First-principles data

r2SCAN+rVV10 predicts that a neutral Bi atom on Ge's site in H-covered Ge(110) (A = 1.36 nm² per surface cell) has an average distance from the bismuth atom in the uppermost atomic layer to the host atoms bonded to it of 2.91 Å, a mean Bi–host bond length d_avg at a site in the second atomic layer of 2.79 Å, an average bond distance ⟨r⟩ to the surrounding host atoms for Bi in the third atomic plane of 2.72 Å, a ⟨d(Bi–host)⟩, layer 4 of 2.71 Å, a mean distance from bismuth in the sixth atomic layer to its bonded host neighbours of 2.71 Å and a mean Bi–host bond length in the top atomic layer, without that site's H of 2.72 Å.